Calculated properties

According to DFT-HSE06, rhombohedral Cs4MgP2 in R-3m has a calculated band gap of 1.13 eV.